Th2S3-type titanium(III) oxide by HSE06, on the structure from r2SCAN, of the electrons alone, at long wavelengths -> birefringence at the HSE06 level 1.495, refractive index n (HSE06) 3.653
indium gallium oxide (In2Ga4O9) (space group P-3c1) by HSE06, on the structure from r2SCAN, of the electrons alone, at long wavelengths -> birefringence at the HSE06 level 0.036, refractive index n (HSE06) 1.998
double perovskite NaLaMgWO6 (space group C2/m) by HSE06, on the structure from r2SCAN, of the electrons alone, at long wavelengths -> birefringence at the HSE06 level 0.083, refractive index n (HSE06) 1.971
barium indium oxide (Ba3In2O6) (space group I4/mmm) by HSE06, on the structure from r2SCAN, of the electrons alone, at long wavelengths -> birefringence at the HSE06 level 0.053, refractive index n (HSE06) 1.986
zinc-blende GaAs (space group F-43m) by HSE06, on the structure from r2SCAN, of the electrons alone, at long wavelengths -> birefringence at the HSE06 level 0.000, refractive index n (HSE06) 3.296; vs observed: refractive index 3.37 (at 1600 nm)
monoclinic hafnium molybdate (space group C2/c) by HSE06, on the structure from r2SCAN, of the electrons alone, at long wavelengths -> birefringence at the HSE06 level 0.053, refractive index n (HSE06) 2.048
chalcopyrite silver gallium sulfide by HSE06, on the structure from r2SCAN, of the electrons alone, at long wavelengths -> birefringence at the HSE06 level 0.054, refractive index n (HSE06) 2.394; vs observed: size of the birefringence 0.053 (single crystal, negative uniaxial), refractive index 2.32 (chalcopyrite)
thortveitite (Sc2Si2O7) (space group C2/m) by HSE06, on the structure from r2SCAN, of the electrons alone, at long wavelengths -> birefringence at the HSE06 level 0.063, refractive index n (HSE06) 1.778; vs observed: refractive index 1.756 (thortveitite, single crystal, at 589 nm, least principal value)
gadolinium aluminum oxide (Gd3AlO6) (space group P-1) by HSE06, on the structure from r2SCAN, of the electrons alone, at long wavelengths -> birefringence at the HSE06 level 0.027, refractive index n (HSE06) 1.964
zircon-type ZrSiO4 by HSE06, on the structure from r2SCAN, of the electrons alone, at long wavelengths -> birefringence at the HSE06 level 0.054, refractive index n (HSE06) 1.920; vs observed: size of the birefringence 0.055 (zircon, single crystal, visible), refractive index 1.92 (zircon, at 589 nm, 293 K)
Rb2Sb4S7 (space group P-1) by HSE06, on the structure from r2SCAN+rVV10, of the electrons alone, at long wavelengths -> birefringence at the HSE06 level 0.498, refractive index n (HSE06) 2.379
perovskite holmium scandate by HSE06, on the structure from r2SCAN, of the electrons alone, at long wavelengths -> birefringence at the HSE06 level 0.049, refractive index n (HSE06) 2.020